First-principles data

amorphous Zn2SiO4, reaction Si-O + CH3OH → Si-OCH3 + H-O of one molecule with one Si-O bond, at one 1.58 Å bond picked for a low transition state, with the attacked Si bonded to 4 O, and the leaving O to 1 Si and 1 Zn at an angle of 136° to the bond, before the molecule comes by r2SCAN+rVV10 (remark: a learned potential made the glass) -> Bader charge of the attacked Si 3.22 e, Bader charge of the leaving O -1.50 e
glassy CaMgSi2O6, reaction Si-O + HF → Si-F + H-O of one molecule with one Si-O bond, at one 1.6 Å bond picked for a low transition state, with the attacked Si bonded to 4 O, and the leaving O to 1 Si and 2 Ca at angles of 94° and 134° to the bond, at the transition state by r2SCAN+rVV10 (remark: a learned potential made the glass; other bonds change too; the attacked bond doesn't fully break) -> Bader charge of the attacked Si 3.22 e, Bader charge of the leaving O -1.51 e, Bader charge of the molecule's F -0.85 e, Bader charge of the transferred H 0.67 e
hydrogenated amorphous silicon carbide (SiC:H) with 42% H (modelled as Si40C44H60), reaction Si-H + H2S → Si-SH + H2 of one molecule with one Si-H bond, at one 1.51 Å bond picked as typical, with the attacked Si bonded to 1 H and 3 C, and the leaving H to 1 Si, at the transition state by r2SCAN+rVV10 (remark: the glass is a bond-switching model) -> Bader charge of the attacked Si 2.68 e, Bader charge of the leaving H -0.30 e, Bader charge of the molecule's S -0.43 e, Bader charge of the transferred H 0.15 e
glassy HfSiO4, reaction Si-O + HCl → Si-Cl + H-O of one molecule with one Si-O bond, one typical site, d(Si–O) = 1.62 Å, ∠Si–O–Si = 138°, attacked Si coordination 4 O, leaving O coordination 2 Si, molecule not yet present by r2SCAN+rVV10 (remark: a learned potential made the glass) -> Bader charge of the attacked Si 3.26 e, Bader charge of the leaving O -1.63 e
non-crystalline SiCN hydrogenated to 21 at.% H (cell formula Si46N32C26H28), reaction Si-H + HCl → Si-Cl + H2 of one molecule with one Si-H bond, at one 1.49 Å bond picked for a low transition state and for a low product, with the attacked Si bonded to 1 H, 2 N and 1 C, and the leaving H to 1 Si, before the molecule comes by r2SCAN+rVV10 (remark: the glass is a bond-switching model) -> Bader charge of the attacked Si 2.87 e, Bader charge of the leaving H -0.67 e
amorphous Si44O66 cell representing SiOₓ at x = 1.5, reaction Si-O + NH3 → Si-NH2 + H-O of one molecule with one Si-O bond, one typical site, d(Si–O) = 1.61 Å, ∠Si–O–Si = 165°, attacked Si coordination 4 O, leaving O coordination 2 Si, molecule not yet present by r2SCAN+rVV10 (remark: the glass is a bond-switching model) -> Bader charge of the attacked Si 3.28 e, Bader charge of the leaving O -1.64 e
glassy MgSiO3, reaction Si-O + H2 → Si-H + H-O of one molecule with one Si-O bond, at the transition state, for one typical 1.73 Å Si–O bond, with the attacked Si bonded to 4 O and the leaving O to 2 Si and 1 Mg at 94° and 158° to the bond by r2SCAN+rVV10 (remark: a learned potential made the glass; other bonds change too; a higher saddle may lie on the way) -> Bader charge of the attacked Si 3.14 e, Bader charge of the leaving O -1.55 e, Bader charge of the molecule's attacking H -0.37 e, Bader charge of the transferred H 0.28 e
silicon (amorphous, hydrogenated, 10 at.% H, cell formula H12Si108), reaction Si-H + HCl → Si-Cl + H2 of one molecule with one Si-H bond, at one 1.5 Å bond picked as typical, with the attacked Si bonded to H at 1.50, Si at 2.33, Si at 2.35 and Si at 2.48 Å, and the leaving H to 1 Si, with the molecule beside it, before it reacts by r2SCAN+rVV10 (remark: a learned potential made the glass) -> Bader charge of the attacked Si 0.40 e, Bader charge of the leaving H -0.61 e, Bader charge of the molecule's Cl -0.43 e, Bader charge of the transferred H 0.33 e
organosilicate glass (SiCOH) with CH2 as a quarter of its bridges (modelled as Si32C16O48H32), reaction Si-C + HBr → Si-Br + H-C of one molecule with one Si-C bond, at one 1.87 Å bond picked for a low product, with the attacked Si bonded to 2 O and 2 C, and the leaving C to 2 H and 2 Si at angles of 103°, 114° and 116° to the bond, at the transition state by r2SCAN+rVV10 (remark: the glass is a bond-switching model; other bonds change too) -> Bader charge of the attacked Si 2.91 e, Bader charge of the leaving C -1.31 e, Bader charge of the molecule's Br -0.70 e, Bader charge of the transferred H 0.57 e
SiO2 (amorphous, Si:OH = 6:1, model formula Si36O75H6), reaction Si-OH + CH3OH → Si-OCH3 + H2O of one molecule with one Si-OH bond, at one 1.61 Å bond picked as typical, with the attacked Si bonded to 4 O, and the leaving O to 1 H and 1 Si at an angle of 127° to the bond, before the molecule comes by r2SCAN+rVV10 (remark: the glass is a bond-switching model) -> Bader charge of the attacked Si 3.26 e, Bader charge of the leaving O -1.48 e
glassy Si4O5N2, reaction Si-N + H2 → Si-H + H-N of one molecule with one Si-N bond, at one 1.8 Å bond picked for a low transition state, with the attacked Si bonded to 3 N and 1 O, and the leaving N to 3 Si at angles of 88° and 129° to the bond, with the molecule beside it, before it reacts by r2SCAN+rVV10 (remark: a learned potential made the glass) -> Bader charge of the attacked Si 3.09 e, Bader charge of the leaving N -2.31 e, Bader charge of the molecule's attacking H -0.01 e, Bader charge of the transferred H 0.01 e
amorphous Si40O70 cell representing SiOₓ at x = 1.75, reaction Si-Si + NH3 → Si-NH2 + H-Si of one molecule with one Si-Si bond, final (product) state at a representative Si–Si bond (2.31 Å), attacked Si environment 3 O + 1 Si, leaving Si environment 3 O + 1 Si at 104°, 112° and 113° to the bond by r2SCAN+rVV10 (remark: the glass is a bond-switching model) -> Bader charge of the attacked Si 3.23 e, Bader charge of the leaving Si 3.13 e, Bader charge of the molecule's N -1.65 e, Bader charge of the transferred H -0.66 e
amorphous Si52N56H16 (a model of Si-rich SiN:H at 13 at.% H concentration), reaction Si-N + HCl → Si-Cl + H-N of one molecule with one Si-N bond, at one 1.76 Å bond picked for a low product, with the attacked Si bonded to 1 H, 2 N and 1 Si, and the leaving N to 3 Si at angles of 119° and 125° to the bond, in the product by r2SCAN+rVV10 (remark: the glass is a bond-switching model) -> Bader charge of the attacked Si 2.10 e, Bader charge of the leaving N -1.98 e, Bader charge of the molecule's Cl -0.77 e, Bader charge of the transferred H 0.46 e
amorphous SiOCN with 11 at.% H (Si40O40N18C10H14 model), reaction Si-N + CH3OH → Si-OCH3 + H-N of one molecule with one Si-N bond, at one 1.75 Å bond picked for a low product, with the attacked Si bonded to 2 O and 2 N, and the leaving N to 3 Si at angles of 125° and 126° to the bond, at the transition state by r2SCAN+rVV10 (remark: the glass is a bond-switching model) -> Bader charge of the attacked Si 3.18 e, Bader charge of the leaving N -2.14 e, Bader charge of the molecule's O -1.30 e, Bader charge of the transferred H 0.53 e
glassy Y2Si2O7, reaction Si-O + HF → Si-F + H-O of one molecule with one Si-O bond, at one 1.61 Å bond picked for a low transition state, with the attacked Si bonded to 4 O, and the leaving O to 1 Si and 2 Y at angles of 88° and 141° to the bond, before the molecule comes by r2SCAN+rVV10 (remark: a learned potential made the glass) -> Bader charge of the attacked Si 3.22 e, Bader charge of the leaving O -1.56 e
FSG (SiOF) with 7 at.% F (modeled as Si36F8O68), reaction Si-O + H2S → Si-SH + H-O of one molecule with one Si-O bond, at the transition state, at one 1.63 Å Si–O bond picked for a low product, with the attacked Si bonded to 4 O, and the leaving O to 2 Si at 128° to the bond by r2SCAN+rVV10 (remark: the glass is a bond-switching model) -> Bader charge of the attacked Si 3.17 e, Bader charge of the leaving O -1.51 e, Bader charge of the molecule's S -0.61 e, Bader charge of the transferred H 0.66 e
boron-doped amorphous silica (4 B per 15 Si, Si30B8O72 supercell), reaction Si-O + HCl → Si-Cl + H-O of one molecule with one Si-O bond, product structure from scission of a representative 1.62 Å bond in a 151° Si–O–Si bridge, target Si originally bound to 4 O, departing O to 2 Si by r2SCAN+rVV10 (remark: the glass is a bond-switching model) -> Bader charge of the attacked Si 3.18 e, Bader charge of the leaving O -1.48 e, Bader charge of the molecule's Cl -0.75 e, Bader charge of the transferred H 0.67 e
glassy Hf2Si2O5N2, reaction Si-O + HBr → Si-Br + H-O of one molecule with one Si-O bond, product state for one 1.64 Å Si–O bond chosen for a low-energy transition state, attacked Si bonded to 4 O, leaving O bonded to 2 Si with a bond angle of 135° by r2SCAN+rVV10 (remark: a learned potential made the glass; other bonds change too; the molecule splits at another bond first) -> Bader charge of the attacked Si 3.12 e, Bader charge of the leaving O -1.48 e, Bader charge of the molecule's Br -0.69 e, Bader charge of the transferred H 0.64 e